Calculated properties

| compound | space group | system | functional | formation energy E_f [eV] |
|---|---|---|---|---|
| BaCdH2Sn | P3m1 | neutral Sn on the Cd site, pure-element reservoirs, 40-atom supercell | PET-OMAD-S (machine-learned potential) | 0.39 |
| Ti2Ni2AlSb | R3m | neutral Ni vacancy (next to 3 Al, 1 Sb and 4 Ti), 24-atom cell, from the pure elements | PET-OMat-S (machine-learned potential) | 2.64 |